Simulation summary

According to r²SCAN+rVV10, a cluster of 2 Ag atoms on the bare ZrN(100) surface (lowest form found, unreacted with the surface) (remark: this method missed its lab check) has a binding energy per atom against isolated adatoms (positive if bound) of 0.09 eV, an energy to detach one atom as an isolated adatom of 0.18 eV, an energy per atom relative to the bulk metal of 0.96 eV and a binding energy per atom against free atoms (positive if bound) of 2.21 eV. At the rev-vdW-DF2 level, a 2-atom Cu cluster on β-Si3N4(0001) with 6.0 Si-H and 6.0 NH per nm² (lowest form found, unreacted with the surface) (remark: the same calculation in r2SCAN+rVV10 missed its lab check) shows a binding energy per atom against isolated adatoms (positive if bound) of 1.15 eV, an energy to detach one atom as an isolated adatom of 2.29 eV, an energy per atom relative to the bulk metal of 1.86 eV and a binding energy per atom against free atoms (positive if bound) of 1.74 eV. At the r²SCAN+rVV10 level, a 2-atom Ni cluster on bare NiSi(010), in the setting Pnma, whose b is the shortest axis (lowest form found, including any reaction with the surface) (remark: this method missed its lab check; may include a change of the surface itself; it reacts with the surface, and a lower structure may well be missing; the thin slab distorts; the surface is metastable, as it has a lower form) shows a binding energy per atom against isolated adatoms (positive if bound) of -0.05 eV, an energy per atom relative to the bulk metal of -0.50 eV and a binding energy per atom against free atoms (positive if bound) of 5.35 eV. According to RPBE, Pt(111)-supported Al3 cluster (lowest form found, unreacted with the surface) (remark: the same calculation in r2SCAN+rVV10 missed its lab check) has a binding energy per atom against isolated adatoms (positive if bound) of -0.07 eV, an energy to detach one atom as an isolated adatom of -0.10 eV, an energy per atom relative to the bulk metal of -1.20 eV and a binding energy per atom against free atoms (positive if bound) of 4.35 eV. According to r²SCAN+rVV10, a cluster of 2 Pt atoms on the bare GaN(10-10) surface (lowest form found, unreacted with the surface) (remark: this method missed its lab check) has a binding energy per atom against isolated adatoms (positive if bound) of 0.32 eV, an energy to detach one atom as an isolated adatom of 0.64 eV, an energy per atom relative to the bulk metal of 1.71 eV and a binding energy per atom against free atoms (positive if bound) of 4.40 eV. According to GGA-PBEsol, Ti_3 on TiN(111) whose next N layer is fully replaced by F (lowest form found, including any reaction with the surface) (remark: the same calculation in r2SCAN+rVV10 missed its lab check; it reacts with the surface, and a lower structure may well be missing; an idealized termination) has a binding energy per atom against isolated adatoms (positive if bound) of 1.37 eV, an energy per atom relative to the bulk metal of 1.07 eV and a binding energy per atom against free atoms (positive if bound) of 4.75 eV. At the GGA-PBEsol level, Cu(100)-supported Pd5 cluster (lowest form found, unreacted with the surface) (remark: the same calculation in r2SCAN+rVV10 missed its lab check; a larger cell may hold a lower, longer shape; rests on an intact structure that is metastable against reacting with the surface) shows a binding energy per atom against isolated adatoms (positive if bound) of 0.29 eV, an energy to detach one atom as an isolated adatom of 0.37 eV, an energy per atom relative to the bulk metal of 0.24 eV, a binding energy per atom against free atoms (positive if bound) of 4.21 eV and an energy to split into adsorbed clusters of 3 and 2 atoms of 0.52 eV. At the RPBE level, Ru(0001)-supported Bi6 cluster (lowest form found, unreacted with the surface) (remark: the same calculation in r2SCAN+rVV10 missed its lab check; a larger cell may hold a lower, longer shape) shows a binding energy per atom against isolated adatoms (positive if bound) of -0.06 eV, an energy to detach one atom as an isolated adatom of -0.33 eV, a binding energy per atom against free atoms (positive if bound) of 3.54 eV, an energy to split into adsorbed clusters of 4 and 2 atoms of -0.56 eV and an energy to split into adsorbed clusters of 3 and 3 atoms of -0.64 eV. At the r²SCAN+rVV10 level, Cu_n (n = 4) on O-precovered Mo(110) (½ ML O in threefold hollows, 2×1 periodicity) (lowest form found, unreacted with the surface) (remark: this method missed its lab check; a larger cell may hold a lower, longer shape) shows a binding energy per atom against isolated adatoms (positive if bound) of 0.30 eV, an energy to detach one atom as an isolated adatom of 0.36 eV, an energy per atom relative to the bulk metal of 0.83 eV and a binding energy per atom against free atoms (positive if bound) of 3.31 eV. At the r²SCAN+rVV10 level, Cu_6 on H-terminated Si(100)-(2×1), one H per dimer atom (lowest form found, unreacted with the surface) (remark: this method missed its lab check; an atom lies within the surface; includes the cost of raising sunken adatoms to the surface; rests on an intact structure that is metastable against reacting with the surface; the flat form isn't level) shows a binding energy per atom against isolated adatoms (positive if bound) of 0.64 eV and an energy to detach one atom as an isolated adatom of 0.84 eV. At the RPBE level, a 2-atom Sn cluster on bare β-Mo2N(001) (lowest form found, unreacted with the surface) (remark: the same calculation in r2SCAN+rVV10 missed its lab check) shows a binding energy per atom against isolated adatoms (positive if bound) of -0.26 eV, an energy to detach one atom as an isolated adatom of -0.53 eV and a binding energy per atom against free atoms (positive if bound) of 3.25 eV. According to r²SCAN+rVV10, Cu_5 cluster on monolayer WSe₂ (lowest form found, unreacted with the surface) (remark: this method missed its lab check) has a binding energy per atom against isolated adatoms (positive if bound) of 1.06 eV, an energy to detach one atom as an isolated adatom of 1.62 eV, an energy per atom relative to the bulk metal of 1.76 eV, a binding energy per atom against free atoms (positive if bound) of 2.38 eV and an energy to split into adsorbed clusters of 3 and 2 atoms of 2.05 eV. At the GGA-PBEsol level, a 3-atom Ru cluster on α-cristobalite SiO2(101) with 4.9 NH2 per nm² (lowest form found, unreacted with the surface) (remark: the same calculation in r2SCAN+rVV10 missed its lab check; may include a change of the surface itself; an atom lies within the surface; includes the cost of raising sunken adatoms to the surface; rests on an intact structure that is metastable against reacting with the surface; the surface is metastable, as it has a lower form) shows a binding energy per atom against isolated adatoms (positive if bound) of 0.49 eV and an energy to detach one atom as an isolated adatom of 0.72 eV. At the HSE06+D3(BJ)//r²SCAN+rVV10 level, Ni_4 supported on hydroxylated α-Al₂O₃ (0001) with 15.3 bridging OH/nm² (lowest form found, unreacted with the surface) (remark: the same calculation in r2SCAN+rVV10 missed its lab check; the program warned about an electronic state) shows a binding energy per atom against isolated adatoms (positive if bound) of 0.88 eV, a binding energy per atom against free atoms (positive if bound) of 1.90 eV and an energy to split into adsorbed clusters of 2 and 2 atoms of 0.92 eV. According to r²SCAN+rVV10, Pt2 adsorbed on clean wurtzite ZnO(10-10) (lowest form found, unreacted with the surface) (remark: this method missed its lab check) has a binding energy per atom against isolated adatoms (positive if bound) of 0.62 eV, an energy to detach one atom as an isolated adatom of 1.24 eV, an energy per atom relative to the bulk metal of 2.40 eV and a binding energy per atom against free atoms (positive if bound) of 3.71 eV. At the RPBE level, Ti(0001)-supported Ru5 cluster (lowest form found, unreacted with the surface) (remark: the same calculation in r2SCAN+rVV10 missed its lab check; a larger cell may hold a lower, longer shape; the slab's magnetism may be an artefact) shows a binding energy per atom against isolated adatoms (positive if bound) of -0.06 eV, an energy to detach one atom as an isolated adatom of -0.11 eV, an energy per atom relative to the bulk metal of -0.33 eV, a binding energy per atom against free atoms (positive if bound) of 6.30 eV and an energy to split into adsorbed clusters of 3 and 2 atoms of -0.01 eV.